First-principles data

Task: estimate the PBEsol ΔSCF on r2SCAN+rVV10 geometries result for a surface Ge atom (bonded to 3 Ge, and to Ga of the adsorbate; 0.2 Å below the adsorbate-free surface's top heavy atom) beside intact adsorbed GaEt3 on Ge(100)-p(2×2) (clean, buckled dimers) (surface coverage 0.78 nm⁻²) (remark: its lab check passed, but had no case like this; a 3p hole stands in for the 3d one; at best metastable, as a reacted form is lower).
Answer: core-level Ge 3d5/2 binding energy (from the vacuum level of the adsorbate-free surface, calibrated to one measured line) 33.49 eV and core-level Ge 3d5/2 binding-energy shift (relative to the substrate's own line) -0.33 eV